## amorphous InGaZnO$_{4}$ with a low mass density of 4.75 g cm⁻³, O atom (bonded to 2 In and 1 Ga; 3.02 Å from the defect) at interstitial H (charge -1; as H on metal; nearest metals Zn at 1.7 Å, In at 2.1 Å, Zn at 2.9 Å, In at 2.9 Å and Ga at 3.3 Å)
DFT (r2SCAN) results
remark: such values missed their lab check; a learned potential made the glass; usually not the lowest form at this charge
oxygen-17 quadrupolar coupling C_Q: 5.34 MHz
quadrupolar asymmetry: 0.21

## bare Pt(111) surface, MoCl5 adsorbed on a full inhibitor layer of ethanol (bound by EtOH → C2H5O* + ½ H2; 4.2 per nm²), less one molecule per cell,, 1.67 nm² supercell
transition-state theory on optB88-vdW//r2SCAN+rVV10 results
remark: not checked against measurements; with estimated vibrations
Arrhenius activation energy for molecular desorption (400 °C): 1.38 eV
log10 k$_{des}$ (k$_{des}$ in s⁻¹) for desorption of the intact molecule at 250 °C: 4.9
log10 k$_{des}$ (k$_{des}$ in s⁻¹) for desorption of the intact molecule at 400 °C: 7.8
log10 k$_{des}$ (k$_{des}$ in s⁻¹) for desorption of the intact molecule at 550 °C: 9.7

## HF adsorbed on hydroxylated monoclinic HfO2(-111), with 2.3 terminal OH and 2.3 bridging OH per nm², coverage 0.76 per nm², reacted: split into F (on Hf) and H (on O), 1 F-H bond opened
RPBE-D3//r2SCAN+rVV10 results
remark: not checked against measurements; other products may be lower
reactive chemisorption energy, gas-phase reference (negative = exothermic): -1.51 eV

## α-quartz silicon dioxide, F$_{\mathrm{i}}$-B$_{\mathrm{Si}}$ associate, charge -1, spin 1/2, about C1 symmetry, nucleus: B with 3 O at 1.36 to 1.37 Å, part of the defect, 3.24 Å from the atom with the most spin
hybrid DFT (HSE06) results
nuclear quadrupole coupling constant of ¹¹B: 3.33 MHz
η$_{EFG}$: 0.07
Voronoi atomic spin population ρ: 0.000 electrons

## Co4 cluster on Ru(0001), lowest-energy 2D structure, lying flat
r2SCAN+rVV10 results
remark: the program warned about an electronic state
shortest Co-Co distance in the cluster: 2.52 Å
shortest distance to a surface Ru atom: 2.42 Å
Bader charge transfer from the cluster to the support (positive when the cluster loses electrons): 0.58 e
net Hirshfeld spin moment of the cluster: 8.3 μB
energy to detach the cluster from the support with its shape held frozen (positive if bound): 10.70 eV

## gaseous trisilane (Si3H8), Si atom (bonded to 2 H and 2 Si), gas phase, single molecule
PBEsol ΔSCF on r2SCAN+rVV10 geometries results
Si 2p3/2 XPS binding energy on the vacuum scale with single-line experimental calibration: 106.26 eV
ΔBE(Si 2p3/2) vs. gas-phase SiH$_{4}$ (reference Si bonded to 4 H): -0.84 eV

## wurtzite AlN with 33.3% Gd on the cation sublattice, (0001) layer biaxially strained by -2%, one quasi-random Al$_{32}$Gd$_{16}$N$_{48}$ structure, one polar domain
r2SCAN+rVV10 results
clamped-ion e33: -0.70 C m⁻²
e33 − e33^(0), with e33^(0) the clamped-ion term: 2.01 C m⁻²
clamped-ion elastic stiffness constant c33: 377 GPa

## homogeneous gas reaction in which RhCl(CO)$_{2}$ oxidatively adds CH$_{4}$ to afford RhH(CH$_{3}$)Cl(CO)$_{2}$
CCSD(T)//ωB97X-D3(BJ) results
remark: the same calculation in ωB97M-V missed its lab check on activation energies; its basis overbinds saddles with such heavy atoms, so the barrier is probably too low
298 K activation enthalpy for the singlet channel measured from the separated-reactant asymptote: 56.4 kJ/mol

## Mo$_{3}$Al (space group Pm-3n), point defect Cu$_{\mathrm{Mo}}$
r2SCAN + defect scattering theory results
remark: not checked against measurements
residual resistivity per atomic percent in the dilute limit: 55.5 μΩ cm per at.%

## water attack on cluster-modeled SiGe (SiF$_{3}$-GeH$_{3}$) with Si-Ge bond rupture in aqueous solution, 3 additional explicit water molecules, pure water, associative mechanism
PBE0-D3(BJ)/SMD//B3LYP-D4 results
remark: this method missed its lab check; the change with temperature is unreliable; ωB97M-V's barriers for Ge and SiGe are far above those from measured etch rates
common logarithm of the transition-state theory (TST) rate per bond per second in pure water at 80 °C: 0.5
common logarithm of the transition-state theory (TST) rate per bond per second in pure water at 160 °C: 1.4

## aluminium nitride, vacancy-mediated lanthanum diffusion on the aluminum sublattice, path: the lowest for long-range travel within one plane, charge -3
hybrid DFT (HSE06) results
remark: not checked against measurements
migration barrier: 3.34 eV
activation volume for migration (positive when the barrier increases with pressure): 1.5 Å3
slope of migration energy vs. tensile biaxial strain in the (001) plane: 106 meV/%
minimum strain derivative of the migration barrier over orientations, uniaxial stress along [100] (tensile strain positive): -24 meV/%
(∂E$_{m}$/∂ε)_max over orientations, uniaxial stress along [100], tension positive: 79 meV/%

## CHCCHCHC adsorbed on Al-terminated γ-TiAl(110)
rev-vdW-DF2 results
nearest surface Ti distance from adsorbate C: 2.06 Å
nearest surface Al distance from adsorbate C: 2.05 Å
maximum C-C bond length within the adsorbate: 1.47 Å
d(C–H) in the adsorbate: 1.10 Å